First-principles data

compound & space group & case & method & remark & result \\
\hline
rhombohedral CdFeO$_2$ & R$\bar{3}$m & nitrogen substituting for oxygen (N$_{O}$), with 25% nitrogen & DFT-r2SCAN & - & density of states N(E) averaged over approximately E$_F$ ± 0.4 eV 0.474 states/eV per atom; spin polarization around the Fermi energy -79.50 %; net spin magnetisation per cell 9.019 Bohr magnetons; maximum spin magnetic moment on a single atom 3.941 Bohr magnetons \\
Ge2N2O & Cm & neutral Ge vacancy, 30-atom cell & HSE06@PBE & - & computed electronic gap between occupied and empty levels 1.763 eV; net spin magnetisation per cell 4 Bohr magnetons; maximum spin magnetic moment on a single atom 0.413 Bohr magnetons \\
CaTaFe4 & F-43m & neutral Ta vacancy, 24-atom cell & DFT-PBEsol & - & density of states N(E) averaged over approximately E$_F$ ± 0.4 eV 1.019 states/eV per atom; spin polarization around the Fermi energy -16.17 %; net spin magnetisation per cell 23.59 Bohr magnetons; maximum spin magnetic moment on a single atom 1.685 Bohr magnetons \\
orthorhombic Nb$_2$Co$_2$NiPtSi$_4$ & C222 & - & MACE-MPA-0 (machine-learned potential) & - & formation energy per atom -0.5 eV/atom \\
cubic AlAg$_3$ & Pm$\bar{3}$m & neutral aluminum-on-silver antisite defect (Al$_{Ag}$), supercell of 32 atoms, under aluminum-rich conditions & PET-OMat-S (machine-learned potential) & - & ΔE$_f$ -0.1 eV \\
Ce2ZrS6 & P-3m1 & neutral Ce-on-Zr antisite, 36-atom cell & PBEsol0 & - & computed largest spacing between adjacent energy levels near the Fermi level 1.961 eV; computed electronic gap between occupied and empty levels 1.961 eV \\
trigonal Ru$_2$Co$_3$Rh & P3m1 & - & DFT-PBEsol & - & mean atomic volume 12 Å3/atom \\
orthorhombic MoCr$_2$Si$_6$ & C222 & - & vdW-DF-cx & - & computed lowest direct bandgap 0.417 eV \\
hexagonal WMoN$_2$ (11$\bar{2}$0) surface & P6$_3$/mmc & 7.0 Å slab & DFT-PBE & - & density of states N(E) averaged over approximately E$_F$ ± 0.2 eV 0.563 states/eV per atom \\
trigonal Ag$_2$AlInO$_4$ & P$\bar{3}$1m & - & DFT-r2SCAN & doubtful: it includes the strain energy of another functional's geometry & mixing enthalpy with respect to P63/mmc AgInO$_2$ and P63/mmc AgAlO$_2$ 42.73 meV per atom \\
rhombohedral Sn$_4$S$_5$Te$_3$ & R3m & - & DFT-PBE & - & density of states N(E) averaged over approximately E$_F$ ± 0.4 eV 0.262 states/eV per atom; VRH shear modulus G 10.18 GPa; aggregate Young's modulus Y (VRH) 27.46 GPa; stiffness matrix element C11 43.51 GPa; stiffness matrix element C12 31.25 GPa; stiffness matrix element C13 17.96 GPa \\
orthorhombic HfTiC & Cmmm & zirconium substituting for titanium (Zr$_{Ti}$), substituted fraction x = 1/8 & DFT-r2SCAN & - & density of states N(E) averaged over approximately E$_F$ ± 0.4 eV 0.551 states/eV per atom \\